Computed values

TiV<sub>2</sub>NiSi<sub>2</sub> [R-3m], neutral Vac<sub>Ni</sub>, simulation box of 24 atoms by HSE06 → electronic DOS in a window of about ±0.4 eV centered on the Fermi energy 0.649 states/eV per atom
Li<sub>2</sub>BaGeO<sub>4</sub> [I-42m], (1 0 0) slab, slab thickness = 13.4 Å by r2SCAN → conduction band minimum below the vacuum level 2.48 eV
Mg<sub>4</sub>SiGeO<sub>8</sub> [P3m1] by HSE06 → mass density 3.603 g cm⁻³, average nearest-neighbor distance ⟨d<sub>NN</sub>⟩ 1.800 angstrom, unit-cell parameter a 5.977 angstrom, cell parameter along the c axis 4.856 angstrom, average distance between Si and its 4 nearest neighbours 1.644 angstrom, average distance between Ge and its 4 nearest neighbours 1.761 angstrom
Sc2Pd4ZnIn [R-3m], Ta substituting for Sc, 1 in 8 by r2SCAN-L → electronic DOS in a window of about ±0.4 eV centered on the Fermi energy 0.555 states/eV per atom
Nb2AgF12 [P-1] by SG4 → calculated VBM–CBM gap 0.00 eV
SrTl<sub>2</sub>O<sub>2</sub> [R-3m] by vdW-DF-cx (remark: without LO-TO splitting) → maximum zone-center phonon frequency (no LO-TO splitting) 414 cm⁻¹
IrSF [R3m], Sb<sub>S</sub>, 1 of 16 replaced by r2SCAN+D3(BJ) → substitution energy 1.77 eV
Cd3ZnSSeTe2 [Pm] by SevenNet-l3i5 (machine-learned potential) → K<sub>0</sub> 43 GPa
SrPtO<sub>3</sub> [Cmcm], (1 1 0) slab, slab thickness = 12.2 Å by PBEsol → conduction band minimum below the vacuum level 4.32 eV
In<sub>8</sub>Se, (100)-cut slab, ≈11-Å-thick layer by HISS → calculated VBM–CBM gap 0.00 eV
La<sub>3</sub>ZnN, (11-20)-cut slab, ~11 Å thick, indexed on the ordered crystal's axes by PBEsol+SOC → electronic DOS in a window of about ±0.2 eV centered on the Fermi energy 0.951 states/eV per atom
Hf<sub>2</sub>ZrSnS<sub>8</sub> [C2/m], 2D form, 3-layer-thick film by HSE06+D3(BJ) → calculated VBM–CBM gap 1.73 eV
Ti2TaBi [P4/mmm], (110) surface, 12.3 Å film by r2SCAN → E<sub>surf</sub> 1.29 J/m2
HfNi<sub>2</sub>Si<sub>2</sub> [I4/mmm], Cd<sub>Hf</sub>, 1 of 5 replaced by r2SCAN+SOC → substitution energy 3.65 eV
TaCoAl5 [P4/mmm], Cu substituting for Co, 1 in 4 by r2SCAN → electronic DOS in a window of about ±0.4 eV centered on the Fermi energy 0.440 states/eV per atom
Cr<sub>3</sub>Ru [P4/mmm] by r2SCAN (remark: doubtful) → electronic DOS in a window of about ±0.4 eV centered on the Fermi energy 0.728 states/eV per atom, spin polarization ratio near the Fermi energy 48.71 %, largest local magnetic moment (spin contribution) 1.859 Bohr magnetons
Hf<sub>4</sub>NbN<sub>4</sub> [I4/m], (0 0 1) slab, slab thickness = 4.5 Å by r2SCAN+rVV10 → workfunction 2.93 eV
VFePtPd [I-4m2] by r2SCAN+rVV10 (remark: doubtful) → magnetic moment 0.30 μ_B/atom
LaYP<sub>2</sub> [R-3m], Se<sub>P</sub>, x_Se = 7.14% by optB88-vdW → electronic DOS in a window of about ±0.4 eV centered on the Fermi energy 0.136 states/eV per atom
ZrNi<sub>3</sub>Si<sub>2</sub> [P6/mmm] by r2SCAN → electronic DOS in a window of about ±0.4 eV centered on the Fermi energy 0.504 states/eV per atom, spin polarization ratio near the Fermi energy -7.46 %, largest local magnetic moment (spin contribution) 0.411 Bohr magnetons
VSnS4 [P21/c] by PBEsol+DMFT → max. long-lived d moment (PM state) 1.390 Bohr magnetons, instantaneous d-shell moment (maximum over sites) 2.183 Bohr magnetons
MgNi<sub>6</sub>Ge<sub>6</sub> [P6/mmm], (10-11) slab, slab thickness = 11.4 Å by r2SCAN+rVV10 → E<sub>surf</sub> 1.33 J/m2
Ti5Zn2Al [I4/mmm], (100) surface, 9.9 Å film by r2SCAN+D3(BJ) → workfunction 3.95 eV
Nb<sub>6</sub>SnS<sub>8</sub> [P-3], neutral V<sub>S</sub> (6-fold site), 30-site supercell, all Δμ = 0 relative to the elemental phases by r2SCAN → formation energy 3.37 eV